Simulation summary

| Formula | Case | Method | Remark | Change in work function on coating (the step in the vacuum level, with no band bending) [eV] |
|---|---|---|---|---|
| adsorbate-free rutile-type TiO2(110) | ordered monolayer of the amine C18H39N (R-NH2 → RNH2*, R = octadecyl), areal density 3.49 nm⁻², 2-molecule supercell | r2SCAN+rVV10 on rev-vdW-DF2 geometries | this kind of calculation missed its lab check; sensitive to the slab's thickness; such changes were mostly too negative | -2.17 |
| clean wurtzite ZnO(10-10) slab | ordered monolayer of the thiol C11H22S (R-SH → RS* + H*, R = undec-10-enyl, H* on a surface anion), areal density 4.47 nm⁻², 3-molecule supercell | BEEF-vdW on rev-vdW-DF2 geometries | this kind of calculation missed its lab check; such changes were mostly too negative | -0.30 |